| Formula | Space group | Case | Method | Lattice strain perpendicular to the (0001) planes [%] |
|---|---|---|---|---|
| scandium gallium oxide (ScGaO₃) | #161 | biaxially strained by +1% in the (0001) plane | DFT (PBE) | -0.775 |
| Ti-W-Ru compound Ti₃W₃Ru₇ | #160 | biaxially strained by +2.4% in the (0001) plane | DFT (PBEsol) | -2.158 |
| potassium zinc telluride (K₆ZnTe₄) | #186 | biaxially strained by +1% in the (0001) plane | DFT (PBE) | -1.096 |
| indium gallium aluminum oxide (In₂GaAlO₄) | #162 | biaxially strained by -1% in the (0001) plane | DFT (PBE) | 0.213 |
| hafnium zirconium niobium oxide (HfZr₂Nb₂O₁₀) | #166 | biaxially strained by -1% in the (0001) plane | DFT (PBE) | 1.385 |
| rhombohedral TaBiBa₂O₆ | - | biaxially strained by -2% in the (0001) plane | DFT (PBE) | 2.250 |
| silver tantalum niobium oxide (Ag₂TaNbO₆) | #146 | biaxially strained by -1% in the (0001) plane | DFT (PBE) | 0.976 |
| wurtzite BAs | - | biaxially strained by -1% in the (0001) plane | DFT (PBE) | 0.138 |
| tantalum niobium nitride (TaNb₆N₇) | #187 | biaxially strained by -2.4% in the (0001) plane | DFT (PBE) | 0.946 |
| Al₆P₅As | #156 | biaxially strained by +1% in the (0001) plane | DFT (PBEsol) | -0.547 |
| lithium gallium sulfide (LiGaS₂) | #164 | biaxially strained by -1.5% in the (0001) plane | DFT (PBEsol) | 0.585 |
| ordered Sn₀.₂Si₀.₈C | #160 | biaxially strained by -1% in the (0001) plane | DFT (PBE) | 0.234 |
| titanium bismuth iron oxide (TiBiFe₂O₆) | #146 | biaxially strained by +3% in the (0001) plane | DFT (PBEsol) | -3.755 |
| WNb₆C₂N₅ | #156 | biaxially strained by +1% in the (0001) plane | DFT (PBEsol) | -0.381 |
| CuPt-ordered In₀.₅Ga₀.₅As | - | biaxially strained by +2.4% in the (0001) plane | DFT (PBE) | -1.183 |
| Ga₃In₄P₂As₅ | #160 | biaxially strained by +1.2% in the (0001) plane | DFT (PBE) | -0.612 |